Crystal  Functional  Remark  Shortest bond from adsorbate O to surface Ru [Å]  Shortest bond from adsorbate C to surface Ru [Å]  O-C bond length within the adsorbate [Å]  Longest C-F bond length within the adsorbate [Å]
Ru(0001) with adsorbed CF2O  rev-vdW-DF2  some starts fell apart, so it may be short-lived  2.17  2.11  1.38  1.39